Task: estimate the RPBE + defect scattering theory result for N at a vacancy of Cu near Cu on Al's site in CuAl in C2/m (replacing one 4i Al atom whose nearest neighbor is Cu at 2.50 Å, cell with β = 125°) (remark: not checked against measurements).
Answer: direction-averaged residual resistivity per atomic percent in the dilute limit 24.7 μΩ cm per at.%

Task: estimate the LAK + defect scattering theory result for Cl at a vacancy of Cu near Cu on Al's site in trigonal Cu2Al3 in P-3m1 (replacing one 1a Al atom) (remark: not checked against measurements).
Answer: direction-averaged residual resistivity per atomic percent in the dilute limit 35.4 μΩ cm per at.%

Task: estimate the RPBE + defect scattering theory result for the O_i–V_Ru center in cubic ruthenium monoaluminide in Pm-3m (in a hole beside the vacant site) (remark: not checked against measurements).
Answer: specific residual resistivity (dilute limit) 10.8 μΩ cm per at.%

Task: estimate the PBEsol + defect scattering theory result for O at a vacancy of Au near Au on Al's site in monoclinic AuAl in P2_1/m (replacing one 2e Al atom whose nearest neighbor is Au at 2.61 Å, cell with β = 92°) (remark: not checked against measurements; less reliable, as a host atom has left its site; may depend on the cell's size).
Answer: direction-averaged residual resistivity per atomic percent in the dilute limit 28.5 μΩ cm per at.%